DFT results

compound	space group	system	theory	remark	result
Ag4AuSn	C2	-3.6% uniaxial strain along [001]	PET-MAD-S 1.6 (machine-learned potential)	-	mean atomic volume 18.2 Å³/atom
CaIrSn	P4/nmm	at 1.5 GPa	HSE06	without LO-TO splitting	highest phonon wavenumber at q = 0 (without LO–TO splitting) 216 cm⁻¹